Compound, Symmetry, System, experiment, Theory, Remark, Result
AlTaO4, "Cmc21, #36", fixed ScTaO4 cell, -, DFT (r2SCAN), -, computed minimum direct band gap 3.956 eV
Ba2CdO3, "C2/c, #15", -, -, DFT (PBEsol), -, CBM effective mass 0.40 m₀
Pb3C2Ge, "P3m1, #156", -, -, DFT (r2SCAN), -, DOS within ~0.4 eV of E_F 0.190 states/eV per atom
ZrMnSi2, "Pmn21, #31", -, -, PET-OMat-S (machine-learned potential), without LO-TO splitting, highest Γ-point phonon frequency 415 1/cm
NaBaFeO3, "Cmce, #64", -, -, PBE+U, -, "computed band gap on the k-point mesh, which may exceed the true gap (0 if below 0.1 eV) 2.70 eV"
Hf2ZrSSe5, "P3m1, #156", -, -, PBE+D3(BJ), -, average volume per atom 24 Å³ per atom
CoZn2Al4, "Cmcm, #63", -, -, DFT (PBE), -, average volume per atom 15 Å³ per atom
W4SSe7, P3m1, +1.2% uniaxial strain along [1-100], -, PBE+D3(BJ), -, cell parameter a 3.292 angstrom; unit cell dimension c 25.37 angstrom; mass per unit volume 9.275 g cm⁻³; mean NN distance 2.515 angstrom; d_min(Se–first shell) 2.533 angstrom; distance from Se to its farthest first-shell neighbor 2.549 angstrom
HfSnO4, P-4m2, -, -, SCAN, -, CBM effective mass 0.31 m₀
WSeTe, "Amm2, #38", -, -, rev-vdW-DF2, -, relative energy vs. Pnnm ordering 18.62 meV atom⁻¹
ScN, "P-6m2, #187", -, -, DFT (PBE), -, ΔE relative to the B1 phase 515.1 meV atom⁻¹
Bi2O2S, "I4/mmm, #139", -, -, PBE+D3(BJ), -, second-order elastic constant C33 146.2 GPa; second-order elastic constant C44 3.73 GPa; ν (Hill average) 0.384
NaIn2, "I4/mmm, #139", -, -, DFT (r2SCAN), -, formation enthalpy -0.2 eV per atom
fcc Cu, -, -, bulk modulus = 133 GPa (fcc), DFT (LDA), -, bulk modulus B_0 189 GPa
Ba2FeHg2F10, "C2/m, #12", -, -, DFT (r2SCAN), -, magnetization M 0.3 μB per atom
PtAu2CoSi4, "Pm, #6", fixed PtPd2CoSi4 cell, -, MS2, -, DOS within ~0.2 eV of E_F 0.354 states/eV per atom